DFT results

rev-vdW-DF2 run on amorphous SiO2 surface with 4.1 OH groups per nm², band of the bend of OH bonded to Hf (mixed with the torsion of OH bonded to Si; one mode per cell) at the reacting site before the step O-H* + O-Hf(OH)3* → (O)2Hf(OH)2* + H2O (earlier: HfCl4 binds at O-H and loses Cl as HCl, then H2O replaces the grafted group's Cl with OH, releasing HCl (three times)), cell area 1.5 nm² (remark: not checked against measurements; one small patch, and a learned potential made the glass; less sure, as it couples to atoms that were held) finished: IIR per cell (E ⊥ surface) = 0.4 km/mol